BEEF-vdW gives La$_5$Zn$_3$ in P4/mmm a density of states within about 0.4 eV of the Fermi level of 1.169 states/eV per atom.
MS-B86bl predicts that Al$_5$Ru in I4/mcm has a density of states within about 0.4 eV of the Fermi level of 0.450 states/eV per atom.
DFT (r2SCAN) gives the point defect Y$_{Sr}$ (12-fold site) in Sn$_2$Sr$_3$Zn$_2$ in C2/m (sublattice concentration 1/15) a lattice constant a of 6.655 Å, a lattice constant b of 19.29 Å, a lattice constant c of 4.589 Å, a mean distance from the doped site to its 12 nearest neighbours of 3.469 Å and a change in volume per atom of -1.601 %.
DFT (r2SCAN) gives a (100) slab of In$_2$S$_4$Te in I4/m (t$_{film}$ = 3.6 Å) a mean distance to the nearest neighbour of 2.501 Å, a distance between the film's outermost nuclei of 2.337 Å and a shortest distance between two atoms of 2.455 Å.
DFT (r2SCAN) predicts that Ge$_6$Ni$_5$Ti$_5$ in Pm has a lattice constant a of 6.928 Å, a lattice constant b of 5.045 Å and a lattice constant c of 7.275 Å.
TASK gives a (001) slab of Pd$_5$V$_2$ in C2/c (t$_{film}$ = 3.5 Å) a net magnetic moment of 0.82 μB/atom.
DFT (r2SCAN) predicts that RhCo2 in P4/nmm has a density of states within about 0.2 eV of the Fermi level of 1.086 states/eV per atom, a spin polarisation near the Fermi level of -40.59 % and a largest spin moment on one atom of 2.000 μB.
hybrid DFT (HSE06) gives a (010) slab of AgPt$_5$Zn$_6$ in Cmmm (t$_{film}$ = 12.0 Å) a work function of 4.67 eV.
DFT (r2SCAN) gives the point defect Zn$_{Pd}$ in Ni$_2$PdSn in P4/mmm (sublattice concentration 1/8) a lattice constant a of 3.866 Å, a lattice constant c of 3.671 Å, a mean distance from the doped site to its 12 nearest neighbours of 2.659 Å and a change in volume per atom of -0.255 %.
hybrid DFT (HSE06) predicts that the point defect V$_{B}^{×}$ (site 2 of 2) in BBaS$_3$ in P1 (supercell size: 30 atoms) has a calculated widest gap near the Fermi level of 1.344 eV, a calculated gap between filled and empty levels of 1.344 eV, a net spin moment of the cell of 1 μB and a largest spin moment on one atom of 0.725 μB.
DFT (r2SCAN) predicts that the point defect Si$_{B}$ in BIn$_3$N$_4$ in P$\bar{4}$3m (sublattice concentration 1/8) has a substitution energy of -2.18 eV.
HISS predicts that the point defect O$_{i}^{×}$ in Y$_3$Zn in P4/mmm (supercell size: 32 atoms) has a density of states within about 0.4 eV of the Fermi level of 0.852 states/eV per atom.
DFT (r2SCAN) predicts that the point defect V$_{Sn}^{×}$ in Ag$_3$Mg$_4$Sn in R$\bar{3}$m (supercell size: 32 atoms) has a mean outward shift of the defect site's first shell of neighbours of -0.108 Å and a largest shift of a host atom of 0.221 Å.
DFT (r2SCAN) gives the point defect Te$_{Cr}$ in C40 chromium disilicide (sublattice concentration 1/9) a lattice constant a of 4.492 Å, a lattice constant c of 6.416 Å, a mean distance from the doped site to its 10 nearest neighbours of 2.693 Å and a change in volume per atom of 7.459 %.
HSE12s gives a (010) slab of CdHg$_4$SSe$_4$ in Imm2 (t$_{film}$ = 6.5 Å) a calculated smallest direct gap of 1.386 eV.
vdW-DF predicts that the point defect C$_{Se}$ in 2H beta-gallium monoselenide (sublattice concentration 1/16) (remark: doubtful: it includes the strain energy of another functional's geometry) has a substitution energy of 4.01 eV.